First-principles data

[DFT-PBEsol] Ge2 Hf2 Pt1 (C2/m): D(E) averaged from about 0.4 eV below to about 0.4 eV above E_F = 0.426 states/eV per atom
[DFT (r2SCAN)] trigonal BaSi₂, neutral antisite barium on the silicon sublattice, 54-atom cell: D(E) averaged from about 0.4 eV below to about 0.4 eV above E_F = 0.325 states/eV per atom
[DFT (r2SCAN)] CuZnCr4S8 (I-4m2), neutral Cr vacancy, 28-atom cell: D(E) averaged from about 0.4 eV below to about 0.4 eV above E_F = 0.357 states/eV per atom, spin polarisation of the electronic states near the Fermi level = 65.47 %, total magnetic moment per cell = 16.16 Bohr magnetons, largest single-site spin moment (m_max) = 2.844 Bohr magnetons
[r2SCAN+rVV10+SOC] In2 N3 Sc1 (010) (Immm), 4.6 Å film: ionization potential (IP) = 4.3 eV
[DFT-PBEsol] In1 S2 Sc1, (11-20) thin film, about 7 Å thick (on the ordered crystal's own axes), with O for the outermost S: nearest-neighbor distance averaged over all atoms = 2.175 Å, z_max − z_min of the atomic positions = 5.483 Å, d_NN between a substituted site and the rest of the film = 1.974 Å
[PET-MAD-S 1.6 (machine-learned potential)] F6 K3 Sc1 (C2/m): heat of formation = -3.6 eV atom⁻¹
[DFT (r2SCAN)] La3TlC (Pm-3m), neutral La vacancy, 35-atom cell, from the pure elements: formation energy E_f = 2.0 eV
[vdW-DF] perovskite LaInO₃, rhenium-for-indium substitution, 1 in 8 (remark: doubtful: differences from other cells or methods may come from unequal k-meshes, smearings or other settings): largest single-site spin moment (m_max) = 1.473 Bohr magnetons
[DFT (r2SCAN)] Hf1 K2 O6 Ta1 (Fm-3m), yttrium-for-potassium substitution, 1 in 8: D(E) averaged from about 0.4 eV below to about 0.4 eV above E_F = 0.361 states/eV per atom
[N12] Ag1 In1 Mg1 Se3 (Cm): cell volume per atom = 27 Å³/atom
[DFT-PBEsol] Hf6Fe5Co (Immm) (remark: without LO-TO splitting): highest-frequency Γ mode without LO–TO splitting = 234 cm⁻¹
[hybrid DFT (HSE06)] Hf1 O8 P2 Sr1 (C2/m), arsenic-for-phosphorus substitution, 1 in 6 (remark: doubtful): substitutional energy = 4.1 eV
[HSE12s] C1 Hf2 In1 (11-20) (R3m), 8.2 Å film: workfunction = 3.4 eV
[r2SCAN+rVV10] S3 Se1 Sn1 Zr1 (P1), tungsten-for-tin substitution (5-fold site), 1 in 4: lattice parameter a = 3.699 Å, cell length b = 6.433 Å, unit-cell parameter c = 12.39 Å, ⟨d_NN⟩ (dopant site, 5-fold coordination) = 2.428 Å, ΔV_atom/V_atom = -1.880 %
[DFT-PBEsol] Al3 V2 (P4/m), cadmium-for-aluminum substitution (next to 6 Al and 6 V), 1 in 18: D(E) averaged from about 0.4 eV below to about 0.4 eV above E_F = 0.713 states/eV per atom
[SevenNet-0+D3(BJ) (machine-learned potential)] As1 Ga1 Si1 Te1 (P3m1) (remark: doubtful: it relaxed to a cell whose proportions differ from the given one's by over 8%; without LO-TO splitting): highest-frequency Γ mode without LO–TO splitting = 374 cm⁻¹
[DFT (r2SCAN)] In1 Li1 Pd1 Zr1 (F-43m), lead-for-indium substitution, 1 in 8: substitutional energy = 0.8 eV
[DFT-PBEsol] Co1 Ga1 Mn1 Ru1 (110) (F-43m), 4.1 Å film: magnetic moment per atom = 0.6 μB/atom
[hybrid DFT (HSE06)] ZrNb3N4 (P-6m2), B substituting for N (next to 6 Nb), 1 in 16: D(E) averaged from about 0.4 eV below to about 0.4 eV above E_F = 0.246 states/eV per atom
[hybrid DFT (HSE06)] Cl1 O2 Sb1 Sr1 (100) (Cmcm), 8.5 Å film: calculated smallest valence-to-conduction band gap at the same k-point = 2.800 eV
[hybrid DFT (HSE06)] Sc3 Zr1 (0001) (P6₃/mmc), 7.6 Å film (remark: doubtful: it includes the strain energy of another functional's geometry): surface energy γ = 1.5 J/m²
[HISS] Bi8 Pd3 Pt1 (0001) (R-3), 3.9 Å film (remark: doubtful): workfunction = 4.0 eV
[DFT (LDA)] Ca5 Ga1 Ge2 (I4/mcm), silicon-for-gallium substitution, 1 in 4 (remark: doubtful: the average over energy may be far from the value at the Fermi level itself, and can even change the other way): D(E) averaged from about 0.4 eV below to about 0.4 eV above E_F = 0.594 states/eV per atom
[hybrid DFT (HSE06)] Mo2 V2 W1 (10-11) (R-3m), 7.2 Å film: workfunction = 3.5 eV
[DFT-PBEsol] Co3 Cu3 Ta2 (Cm): lowest optical phonon frequency at Γ (imaginary shown as negative) = 101.4 cm⁻¹
[hybrid DFT (HSE06)] Zn8SSe7 (R3m), neutral S-on-Se antisite (site 1 of 7), 48-atom cell: mean radial shift ⟨Δr⟩ of the defect's first neighbours (negative if inward) = -0.087 Å, largest displacement of a host atom = 0.094 Å
[hybrid DFT (HSE06)] Se3 V2 (110) (P-1), 8.0 Å film (remark: not the ground state; doubtful): calculated bandgap energy = 0.9 eV
[r2SCAN-L] BaLaPd2P2 (P-3m1): calculated bandgap energy = 0.0 eV
[DFT (r2SCAN)] MgSiO₃ post-perovskite, titanium-for-magnesium substitution, 1 in 10: total magnetic moment per cell = 2 Bohr magnetons
[DFT-PBEsol] Co1 O6 Pt1 Sr2 (I4/m): heat of formation = -1.7 eV atom⁻¹
[hybrid DFT (HSE06)] Ir1 Nb6 Sn1 (Pm-3), antimony-for-tin substitution, 1 in 4 (remark: doubtful: it includes the strain energy of another functional's geometry): substitutional energy = -0.2 eV
[DFT (r2SCAN)] Ga1 Mg1 Sc1 (P6₃/mmc), neutral antisite gallium on the scandium sublattice, 36-atom cell: mean radial shift ⟨Δr⟩ of the defect's first neighbours (negative if inward) = -0.073 Å, largest displacement of a host atom = 0.118 Å